First-principles data

formula & space group & theory & As 4p electron count per atom (filled states) & barycentre of the filled part of the As 4p band referenced to the valence band edge E$_v$ [eV] & N 2p electron count per atom (filled states) & barycentre of the filled part of the N 2p band referenced to the valence band edge E$_v$ [eV] & H 1s electron count per atom (filled states) & barycentre of the filled part of the H 1s band referenced to the valence band edge E$_v$ [eV] \\
\hline
C$_{12}$H$_8$AgAsF$_6$N$_4$S & P$\bar{1}$ & r²SCAN+rVV10 & 0.9 & -8.47 & 3.4 & -5.15 & 0.7 & -6.75 \\